First-principles data

At the DFT-r2SCAN level, interstitial F in Cu3Ag (space group P4/nmm) shows a partial atomic volume of a single added F atom of 24.1 Å^3 and a ΔM_tot of the cell on adding one F atom of 0.00 μ_B.

According to DFT-r2SCAN, tetragonal Sn5SbTe4 (space group I4/mmm, No. 139) has an atomic volume of 32 Å^3/atom.

At the DFT-r2SCAN level, Vac_{Cu}^× in rhombohedral YCu3S3 (space group R-3, No. 148) (at the Cu-rich extreme) shows a ΔE_f of 0.1 eV.

At the r²SCAN+U level, Y7CuMn8Te8O48 (space group P1) shows an incompressibility of 145 GPa.